First-principles data

## Sc$_{4}$Zn$_{3}$Al(11$\bar{2}$0) (space group R$\bar{3}$m, #166), film thickness 9.4 Å
DFT (r2SCAN) results
⟨d$_{NN}$⟩: 2.844 Å
separation of the film's two opposite outermost atomic planes: 7.322 Å
shortest interatomic distance d$_{min}$: 2.792 Å

## AgAl (space group P4/nmm), (100) surface, 5.7 Å film
DFT (r2SCAN) results
⟨d$_{NN}$⟩: 2.730 Å
separation of the film's two opposite outermost atomic planes: 4.233 Å
shortest interatomic distance d$_{min}$: 2.656 Å

## PtPd$_{4}$(110) (space group I4/m, #87), film thickness 8.7 Å
DFT (r2SCAN) results
⟨d$_{NN}$⟩: 2.688 Å
separation of the film's two opposite outermost atomic planes: 7.609 Å
shortest interatomic distance d$_{min}$: 2.661 Å

## AgIn$_{12}$Bi$_{6}$(10$\bar{1}$1) (space group R$\bar{3}$, #148), film thickness 16.2 Å
DFT (PBEsol) results
remark: doubtful: the cells may differ in a second way, such as a distortion that only some of them made, so their differences needn't come from the stated change
⟨d$_{NN}$⟩: 3.045 Å
shortest interatomic distance d$_{min}$: 2.918 Å

## Au$_{2}$SnBi(100) (space group Pmmn, #59), film thickness 11.0 Å
DFT (r2SCAN) results
⟨d$_{NN}$⟩: 2.834 Å
separation of the film's two opposite outermost atomic planes: 8.778 Å
shortest interatomic distance d$_{min}$: 2.771 Å

## ScGeTe$_{3}$ (space group P2$_{1}$/m, #11), nanosheet, 1L nanosheet
r2SCAN+rVV10 results
⟨d$_{NN}$⟩: 2.778 Å
out-of-plane distance between the outermost atoms: 7.004 Å
lattice constant a: 3.936 Å
lattice parameter b: 7.276 Å

## Rb$_{4}$Hg$_{2}$O(110) (space group C2/m, #12), film thickness 4.1 Å
DFT (r2SCAN) results
⟨d$_{NN}$⟩: 2.697 Å
separation of the film's two opposite outermost atomic planes: 2.586 Å
shortest interatomic distance d$_{min}$: 2.589 Å

## bcc Fe(110) (space group Im$\bar{3}$m, #229), film thickness 5.9 Å
DFT (PBEsol) results
⟨d$_{NN}$⟩: 2.412 Å
separation of the film's two opposite outermost atomic planes: 3.983 Å
shortest interatomic distance d$_{min}$: 2.412 Å